Within r²SCAN, tetragonal MgAu2 (I4/mmm) is found to have a density of 13.17 g/cm³, an energy above competing phases of 6 meV/atom, a cohesive energy of 3.32 eV/atom and a states at Fermi level of 0.29 per eV per atom.

Within r²SCAN, rhombohedral Ca2MnTiN4 (R-3m) is found to have a density of 4.44 g/cm³, an energy above competing phases of 29 meV/atom and a cohesive energy of 5.14 eV/atom.

Within PBE, SrGe(BO3)2 (R-3) is found to have a density of 4.12 g/cm³, an energy above competing phases of 21 meV/atom and a cohesive energy of 6.03 eV/atom.

orthorhombic BiMgF7 (Imma) was studied in r²SCAN, where its density equals 4.13 g/cm³ and its cohesive energy equals 3.71 eV/atom.

C11b NbSi2 was studied in r²SCAN, where its density equals 5.63 g/cm³, its energy above competing phases equals 116 meV/atom, its cohesive energy equals 5.68 eV/atom and its states at Fermi level equals 0.28 per eV per atom. As measured, NbSi2 (P6222) has a density of 5.62 g/cm³.

Within r²SCAN, Be2AlF7 (C2/m) is found to have a density of 2.13 g/cm³, an energy above competing phases of 33 meV/atom and a cohesive energy of 5.35 eV/atom.

Within r²SCAN, triclinic U2TaWN6 (P-1) is found to have a density of 12.87 g/cm³, a cohesive energy of 6.85 eV/atom and a states at Fermi level of 0.229 per eV per atom.

tetragonal ThPa2U (I4/mmm) was studied in r²SCAN, where its density equals 14.96 g/cm³, its energy above competing phases equals 173 meV/atom, its cohesive energy equals 5.87 eV/atom and its states at Fermi level equals 1.98 per eV per atom.

orthorhombic Th3Mn2Co2Si4 (Immm) was studied in r²SCAN, where its density equals 8.43 g/cm³, its energy above competing phases equals 8 meV/atom, its cohesive energy equals 5.41 eV/atom and its states at Fermi level equals 0.65 per eV per atom.

monoclinic Ba2IrAuGe2 (P21) was studied in PBE, where its density equals 8.19 g/cm³, its energy above competing phases equals -12 meV/atom, its cohesive energy equals 4.26 eV/atom and its states at Fermi level equals 0.25 per eV per atom.

CaAl2O3(TeO3) (R3) was studied in r²SCAN, where its density equals 4.97 g/cm³, its energy above competing phases equals 108 meV/atom and its cohesive energy equals 5.46 eV/atom.

orthorhombic LiO3 (Fdd2) was studied in r²SCAN, where its density equals 1.92 g/cm³, its energy above competing phases equals 189 meV/atom and its cohesive energy equals 3.11 eV/atom.

Within PBE, cubic MgTiCo2 (Fm-3m) is found to have a density of 6.05 g/cm³, an energy above competing phases of 29 meV/atom, a cohesive energy of 4.42 eV/atom and a states at Fermi level of 0.20 per eV per atom.

monoclinic Tl2BaF8 (C2/m) was studied in r²SCAN, where its density equals 7.62 g/cm³, its energy above competing phases equals -32 meV/atom and its cohesive energy equals 3.86 eV/atom.

MgNi3B2 (P6/mmm) (no spin) was studied in r²SCAN, where its density equals 6.08 g/cm³, its cohesive energy equals 4.98 eV/atom and its states at Fermi level equals 0.41 per eV per atom.

orthorhombic LiBO2 (P212121) was studied in r²SCAN, where its density equals 2.87 g/cm³, its energy above competing phases equals 8 meV/atom and its cohesive energy equals 5.92 eV/atom. In the lab, LiBO2 (P21/c) shows a density of 2.223 g/cm³ (298 K).